{"formula": "dried amorphous SiO2 surface exposing strained Si sites (free OH density 1.4 nm⁻²)", "case": "reaction HfCl4 → HfCl3* + Cl* at a full inhibitor layer of aniline (bound by aniline → C6H6N* + H*; 1.4 per nm²), less one molecule per cell,, 1.45 nm² surface unit cell", "xc": "optB88-vdW//r2SCAN+rVV10", "remark": "not checked against measurements; one patch of a glass that a learned potential made; the slab has a lower form", "energy of the transition state with respect to the separated reactants [eV]": -0.75, "transition-state energy relative to the adsorbed state [eV]": 0.61, "shift of the transition-state energy by the inhibitor, inhibited less uninhibited surface, each at its best site [eV]": 0.11, "reaction energy from the separated reactants to the adsorbed products [eV]": -3.11}
{"formula": "amorphous Al2O3 with 7.2 OH per nm²", "case": "reaction O-H* + MoCp2H2 → O-MoH2(C5H5)* + CpH (MoCp2H2 = bis(cyclopentadienyl)dihydridomolybdenum) at a full inhibitor layer of aniline (bound by aniline + OH* → C6H6N* + H2O; 4.5 per nm²), less one molecule per cell,, 1.11 nm² cell", "xc": "optB88-vdW//r2SCAN+rVV10", "remark": "not checked against measurements; from a constrained structure, not a true saddle; one patch of a glass that a learned potential made; the slab has a lower form", "energy of the transition state with respect to the separated reactants [eV]": 5.25, "transition-state energy relative to the adsorbed state [eV]": 6.07, "shift of the transition-state energy by the inhibitor, inhibited less uninhibited surface, each at its best site [eV]": 4.93}
{"formula": "bare Ru(0001)", "case": "reaction MoO2Cl2 → MoO2Cl* + Cl* at a full inhibitor layer of ethanol (bound by EtOH → C2H5O* + ½ H2; 5.7 per nm²), less one molecule per cell,, 1.57 nm² cell", "xc": "rev-vdW-DF2//r2SCAN+rVV10", "remark": "not checked against measurements; the inhibitors move aside, over an unknown barrier; the top may be a constrained point on the way into the layer", "energy of the transition state with respect to the separated reactants [eV]": -0.24}
{"formula": "bare TiN(100)", "case": "reaction Ru(EtCp)2 → C14H17Ru* + H* (by C-H scission, on the surface's metal atoms; Ru(EtCp)2 = bis(ethylcyclopentadienyl)ruthenium) at a full inhibitor layer of 3-hexyne (bound by hexyne → C6H9* + ½ H2; 2.8 per nm²), less one molecule per cell,, 1.78 nm² cell", "xc": "rev-vdW-DF2//r2SCAN+rVV10", "remark": "not checked against measurements; its electronic state is in doubt", "energy of the transition state with respect to the separated reactants [eV]": 1.03, "transition-state energy relative to the adsorbed state [eV]": 1.93, "shift of the transition-state energy by the inhibitor, inhibited less uninhibited surface, each at its best site [eV]": 0.55}
{"formula": "amorphous HfO2 with 6.7 OH/nm²", "case": "reaction O-H* + HfCp(NMe2)3 → O-Hf(C5H5)(NMe2)2* + HNMe2 (HfCp(NMe2)3 = (cyclopentadienyl)tris(dimethylamido)hafnium) at a full inhibitor layer of (dimethylamino)trimethylsilane (bound by SiMe3(NMe2) + H* → SiC3H9* + C2H7N; 2.5 per nm²), less one molecule per cell,, 1.19 nm² surface unit cell", "xc": "ωB97M-V//r2SCAN+rVV10", "remark": "not checked against measurements; one patch of a glass that a learned potential made", "energy of the transition state with respect to the separated reactants [eV]": -0.62, "transition-state energy relative to the adsorbed state [eV]": 0.67, "shift of the transition-state energy by the inhibitor, inhibited less uninhibited surface, each at its best site [eV]": 1.19, "reaction energy from the separated reactants to the adsorbed products [eV]": -0.80, "ΔEr for non-interacting reactants going to non-interacting products [eV]": -0.89}
{"formula": "W (110), bare", "case": "reaction [C2H5S]* + HfCp(NMe2)3 → NMe2* + [C2H5S]Hf(C5H5)(NMe2)2 (HfCp(NMe2)3 = (cyclopentadienyl)tris(dimethylamido)hafnium) at a full inhibitor layer of diethyl sulfide (bound by Et2S → C2H5S* + C2H5*; 2.7 per nm²), 1.48 nm² surface unit cell", "xc": "r2SCAN+rVV10", "remark": "not checked against measurements; from a constrained structure, not a true saddle", "energy of the transition state with respect to the separated reactants [eV]": 1.90, "transition-state energy relative to the adsorbed state [eV]": 2.68}
{"formula": "a-Si3N4 surface bearing 4.3 NH2 groups and 4.3 NH groups per nm²", "case": "reaction [C5H7O2]* + TiCl4 → Cl* + [C5H7O2]TiCl3 at a full inhibitor layer of acetylacetone (enol) (bound by Hacac + NH2* → C5H7O2* + NH3; 3.4 per nm²), less one molecule per cell,, 1.16 nm² surface unit cell", "xc": "ωB97M-V//r2SCAN+rVV10", "remark": "not checked against measurements; its edge-sharing tetrahedra may be unusually reactive; one patch of a glass that a learned potential made; the slab has a lower form", "energy of the transition state with respect to the separated reactants [eV]": 1.55, "transition-state energy relative to the adsorbed state [eV]": 2.61, "reaction energy from the separated reactants to the adsorbed products [eV]": 0.02, "ΔEr for non-interacting reactants going to non-interacting products [eV]": -0.05}
{"formula": "Mo (110), bare", "case": "reaction Mo(CO)6 → Mo(CO)5* + CO* at a full inhibitor layer of 1,3-dimethylimidazol-2-ylidene (bound by IMe → C5H7N2* + ½ H2; 2.6 per nm²), less one molecule per cell,, 1.54 nm² surface unit cell", "xc": "r2SCAN+rVV10", "remark": "not checked against measurements; from a constrained structure, not a true saddle", "energy of the transition state with respect to the separated reactants [eV]": -4.97, "shift of the transition-state energy by the inhibitor, inhibited less uninhibited surface, each at its best site [eV]": 0.35}
{"formula": "bare Cu(111)", "case": "reaction [C6H6N]* + Ru(EtCp)2 → EtCp* + [C6H6N]Ru(EtCp) (Ru(EtCp)2 = bis(ethylcyclopentadienyl)ruthenium) at a full inhibitor layer of aniline (bound by aniline → C6H6N* + ½ H2; 5.4 per nm²), 1.48 nm² cell", "xc": "r2SCAN+rVV10", "remark": "not checked against measurements; a surface atom is drawn up, over an unknown barrier; from a constrained structure, not a true saddle", "energy of the transition state with respect to the separated reactants [eV]": 2.90, "transition-state energy relative to the adsorbed state [eV]": 3.38}